Computed values

* scandium oxide Sc2O3 (space group R3m, #160), +1% axial strain in the [1-100] direction: rigid-ion Morse (force field) energy relative to the unstrained cell 0.387 meV/atom, uniaxial stress, positive in tension 0.978 GPa
* TaNb3As2P2 (space group Cm), +0.5% biaxial strain in the (001) plane: GGA-PBEsol energy relative to the unstrained cell 0.661 meV/atom, mean in-plane stress, positive in tension 1.540 GPa
* Zn5S3Te2 (space group C2, #5), +1% axial strain in the [010] direction: Stillinger-Weber (force field) energy relative to the unstrained cell 0.531 meV/atom, uniaxial stress, positive in tension 0.728 GPa
* InAl2BP4 (space group P3m1, #156), -0.75% axial strain in the [0001] direction: PET-OMAD-S (machine-learned potential) energy relative to the unstrained cell 0.605 meV/atom, uniaxial stress, positive in tension -1.351 GPa
* indium gallium aluminum nitride In2Ga2AlN5 (space group C2221, #20), -0.5% axial strain in the [010] direction: CHGNet 0.3.0+D3(BJ) (machine-learned potential) energy relative to the unstrained cell 0.061 meV/atom, uniaxial stress, positive in tension -0.282 GPa
* Y3Al2 intermetallic (space group P42/mnm, #136), +2.4% axial strain in the [001] direction: SevenNet-l3i5 (machine-learned potential) (remark: doubtful: this method may have relaxed the cell to another structure than the given one) energy relative to the unstrained cell -0.603 meV/atom, uniaxial stress, positive in tension -0.989 GPa
* hexagonal BaCl2, under uniaxial strain of -3% in the [0001] direction, other dimensions fixed: GGA-PBEsol energy relative to the unstrained cell 4.911 meV/atom, uniaxial stress, positive in tension -1.739 GPa
* magnesium cadmium zinc selenide Mg2CdZnSe4 (space group Pm, #6), under uniaxial strain of +2% in the [100] direction, other dimensions fixed: PET-MAD-S 1.6 (machine-learned potential) energy relative to the unstrained cell 2.786 meV/atom, uniaxial stress, positive in tension 1.699 GPa
* mercury zinc selenide HgZnSe2 (space group R3m, #160), biaxially strained by +2% in the (0001) plane, cell otherwise fixed: PET-OMat-S (machine-learned potential) energy relative to the unstrained cell 6.979 meV/atom, mean in-plane stress, positive in tension 1.965 GPa
* scandium aluminum nitride Sc4AlN5 (space group R-3m, #166), +1% (0001) biaxial strain: GGA-PBE energy relative to the unstrained cell 3.092 meV/atom, mean in-plane stress, positive in tension 4.715 GPa
* cubic perovskite KNiF3 (space group Pm-3m), +2.4% uniaxial strain along [110]: PET-OMat-S (machine-learned potential) energy relative to the unstrained cell 2.246 meV/atom, uniaxial stress, positive in tension 2.246 GPa
* Ge4SSe3 (space group Pm), -0.5% biaxial strain in the (001) plane: rev-vdW-DF2 energy relative to the unstrained cell 0.423 meV/atom, mean in-plane stress, positive in tension -0.497 GPa